Computed values

Formula, Space group, System, Method, Remark, Result, experiment
LaLuO3, R-3c, -, PBEsol, -, minimum optical phonon frequency ω_min at the Γ point (imaginary modes negative) -118.4 1/cm; average ε∞ 4.793; isotropically averaged refractive index n(λ → ∞) 2.189; birefringence (ne − no) -0.135, -
C2H8IN, "C2/m, monoclinic", -, HSE06+D3(BJ), -, minimum optical phonon frequency ω_min at the Γ point (imaginary modes negative) 40.93 1/cm, -
S8Ti3Zr, "R-3m, rhombohedral", -, HSE06+D3(BJ), -, minimum optical phonon frequency ω_min at the Γ point (imaginary modes negative) 52.51 1/cm, -
BaN2Zr, "R-3m, rhombohedral", -, SevenNet-0 (machine-learned potential), -, minimum optical phonon frequency ω_min at the Γ point (imaginary modes negative) 62.08 1/cm, -
Pt3Pd2Cu, P-3m1, -, PBEsol, -, minimum optical phonon frequency ω_min at the Γ point (imaginary modes negative) 38.82 1/cm; optical reflectivity at a wavelength of 589 nm 72.91 %; n(589 nm) 1.963; absorption index k at 589 nm 4.496; n(193 nm) 1.372; absorption index k at 193 nm 1.444, -
F4HgSr, "Cmcm, orthorhombic", -, PET-MAD-S 1.6 (machine-learned potential), -, minimum optical phonon frequency ω_min at the Γ point (imaginary modes negative) -94.31 1/cm, -
F2Xe, "I4/mmm, tetragonal", at p = 4 GPa, HSE06+D3, -, minimum optical phonon frequency ω_min at the Γ point (imaginary modes negative) 161.0 1/cm, -
AuPd2Sn, "P4/mmm, tetragonal", -, optB88-vdW, -, minimum optical phonon frequency ω_min at the Γ point (imaginary modes negative) 58.91 1/cm, -
Ta2Hf3CrN6, C2/m, -, PET-OMat-S (machine-learned potential), -, minimum optical phonon frequency ω_min at the Γ point (imaginary modes negative) 72.29 1/cm, -
Br2CsF4Rb, "R-3m, rhombohedral", -, LDA, doubtful: it relaxed to a cell whose proportions differ from the given one's by over 8%, minimum optical phonon frequency ω_min at the Γ point (imaginary modes negative) 76.93 1/cm, -
Fr2AsOF5, I4mm, -, LDA, -, minimum optical phonon frequency ω_min at the Γ point (imaginary modes negative) 51.11 1/cm; average ε∞ 2.406; isotropically averaged refractive index n(λ → ∞) 1.551; birefringence (ne − no) 0.000, -
layered perovskite Ca2Nb2O7, "P21, monoclinic", -, r²SCAN, -, minimum optical phonon frequency ω_min at the Γ point (imaginary modes negative) 60.30 1/cm; average ε∞ 4.468; isotropically averaged refractive index n(λ → ∞) 2.114, "refractive index = 1.97 (single crystal, least principal value)"
Al6BaMn, "P4/mmm, tetragonal", -, r²SCAN, -, minimum optical phonon frequency ω_min at the Γ point (imaginary modes negative) 72.67 1/cm, -
SeTe3Zn4, "Cmmm, orthorhombic", -, PET-MAD-S 1.6 (machine-learned potential), -, minimum optical phonon frequency ω_min at the Γ point (imaginary modes negative) -66.56 1/cm, -
LiYbGa, P-6m2, -, MACE-MPA-0 (machine-learned potential), -, minimum optical phonon frequency ω_min at the Γ point (imaginary modes negative) 41.95 1/cm, -
AlB2-type B2V, "P6/mmm, hexagonal", -, LDA, -, minimum optical phonon frequency ω_min at the Γ point (imaginary modes negative) 495.5 1/cm, -
Li3Pd8Pt, "R-3m, rhombohedral", -, PET-OMAD-S (machine-learned potential), -, minimum optical phonon frequency ω_min at the Γ point (imaginary modes negative) 26.83 1/cm, -
Pd2Pt2Cu, Cmcm, -, EAM (force field), -, minimum optical phonon frequency ω_min at the Γ point (imaginary modes negative) 73.84 1/cm, -
InN2Ti7, "Fm-3m, cubic", -, PBEsol, -, minimum optical phonon frequency ω_min at the Γ point (imaginary modes negative) 94.98 1/cm, -
C4H8N10O8, "P-1, triclinic", at p = 2 GPa, rVV10, -, minimum optical phonon frequency ω_min at the Γ point (imaginary modes negative) 57.32 1/cm, -
C6H10N2O4, Ibam, at 4.5 GPa, CHGNet 0.3.0+D3(BJ) (machine-learned potential), -, minimum optical phonon frequency ω_min at the Γ point (imaginary modes negative) 43.45 1/cm, -
In4BPAs4, Imm2, -, PBEsol, doubtful: two programs disagree under PBEsol, minimum optical phonon frequency ω_min at the Γ point (imaginary modes negative) -150.5 1/cm, -
GeO4Zr, "P-4m2, tetragonal", -, PET-OMat-S (machine-learned potential), -, minimum optical phonon frequency ω_min at the Γ point (imaginary modes negative) -36.65 1/cm, -
CoPt, "P4/nmm, tetragonal", -, r²SCAN, -, minimum optical phonon frequency ω_min at the Γ point (imaginary modes negative) 83.19 1/cm, -
InLiTe2, "I-42d, tetragonal", lattice fixed to that of LiGaTe2, PBEsol, -, minimum optical phonon frequency ω_min at the Γ point (imaginary modes negative) 25.85 1/cm; average ε∞ 7.573; isotropically averaged refractive index n(λ → ∞) 2.752, -
C6H8N2O2, "P21/c, monoclinic", at p = 1.5 GPa, rVV10, -, minimum optical phonon frequency ω_min at the Γ point (imaginary modes negative) 53.69 1/cm, -
C6H15Cl3CuN2O, "Pna21, orthorhombic", at p = 0.5 GPa, r²SCAN+D3(BJ), -, minimum optical phonon frequency ω_min at the Γ point (imaginary modes negative) 37.85 1/cm, -
IrPSb, "P21/c, monoclinic", -, PBEsol, -, minimum optical phonon frequency ω_min at the Γ point (imaginary modes negative) 97.44 1/cm, -
HfInZr4, "Cmmm, orthorhombic", -, PBEsol, -, minimum optical phonon frequency ω_min at the Γ point (imaginary modes negative) 96.77 1/cm, -
Mo4NiGaS8, F-43m, -, PBEsol, -, minimum optical phonon frequency ω_min at the Γ point (imaginary modes negative) 130.9 1/cm, -
GaMn3Se8V, "R3m, rhombohedral", -, MACE-MPA-0 (machine-learned potential), -, minimum optical phonon frequency ω_min at the Γ point (imaginary modes negative) 70.50 1/cm, -
As3FeLa2Rh4, "P-4m2, tetragonal", -, r²SCAN, -, minimum optical phonon frequency ω_min at the Γ point (imaginary modes negative) 77.66 1/cm, -